Simulation summary

- In-Zn-O in the amorphous phase (In:Zn at. ratio 1:1), O atom (bonded to 1 In and 3 Zn; 2.79 Å from the defect) at an O vacancy (charge +2; the missing O was bonded to 2 In and 2 Zn; nearest metals Zn at 2.1 Å, Zn at 2.2 Å, In at 2.3 Å, In at 2.8 Å and In at 3.3 Å): HSE06 on r²SCAN geometries (remark: such values missed their lab check; a learned potential made the glass) quadrupole coupling C_Q of ¹⁷O 1.76 MHz
- fully dehydroxylated α-quartz SiO2(0001) surface terminated by siloxane bridges, reaction BCl3 → BCl2* + Cl* (dissociative adsorption), 1.44 nm² cell: HSE06-D3(BJ)//r²SCAN+rVV10 with a ωB97M-V cluster correction (remark: r2SCAN+rVV10 missed its lab check on barriers; another bond may react more easily; may be largely strain) reverse barrier 0.42 eV
- reactant complex of the gas-phase protolysis Mo((CH3)3CN)2Cl2 + CH3OH → Mo((CH3)3CN)2(CH3O)Cl + HCl, singlet: PBE0-D3(BJ)//ωB97X-D3(BJ) (remark: not checked against measurements) enthalpy at 298 K relative to the separated reactants -44.6 kJ/mol
- zinc-blende aluminium arsenide (F-43m), H–vacancy complex (H_i–Vac_As), charge 0, C2v symmetry, local vibrational mode: the highest of 7, an asymmetric Al-H-Al stretch: r²SCAN (remark: the cell may be too small; may depend on the cell's size and k-points; rough, as the stretch pulls hard on its neighbours) harmonic wavenumber 1099 cm-1, harmonic wavenumber (D in place of the defect's H) 783 cm-1
- the first transition state in the aqueous oxidation of the Si-H bond of SiH(SiH3)2-H (a cluster model of silicon) by HO2⁻, 4 further explicit waters, etchant at 1 mol/L, multistep oxidation; at this point: Si-O forms: ωB97M-V/SMD//B3LYP-D4 Si-H Wiberg bond order (bond to the leaving group) 0.94, intrinsic atomic orbital charge on the central Si 0.29 e, intrinsic atomic orbital charge on the leaving H -0.14 e, Si-O Wiberg bond order (forming bond) 0.17
- cubic SrTiO3 (Pm-3m) with Sb on 6.25% of the Ti sites (1.0×10²¹ cm⁻³), periodic array of neutral dopants, at the undoped r2SCAN lattice, no spin-orbit coupling: LAK on r²SCAN geometries (remark: not checked against measurements; forms that distort the whole host were lower) shift on doping of the lowest level into which the valence band edge splits -0.191 eV, spectral weight of the lowest level into which the valence band edge splits 17 %, shift on doping of the second-lowest level into which the valence band edge splits -0.053 eV, spectral weight of the second-lowest level into which the valence band edge splits 82 %
- quartz-type germanium(IV) oxide, P–Al complex (PGe–AlGe), charge +1, spin 1/2, about C1 symmetry, nucleus: O with 1 Al at 1.71 Å and 1 Ge at 1.73 Å, 2.7 Å from the atom with the most spin: r²SCAN on HSE06 geometries (remark: HSE06, which gave the structure, may spread the hole too far) quadrupole coupling eQVzz/h of ¹⁷O -4.75 MHz, net spin on the atom (in its Voronoi cell) 0.160 electrons
- H-terminated Si(110) (one H per surface Si atom), etch step (*Si)(*SiH)SiF2 + HF(g) + HF(g) → (*Si)SiF3 + *SiH2 + HF(g) (HF breaking the Si-Si chain bond, with a second HF as the proton's relay; once the site has reacted with 1 HF), 1.25 nm² cell: r²SCAN+rVV10 (remark: other bonds change too) zero-point correction to the activation barrier (from the adsorbed state) -0.16 eV, zero-point correction to the transition-state energy (relative to the separated reactants) -0.01 eV, zero-point correction to the reaction energy (from the separated reactants to the separated products) 0.06 eV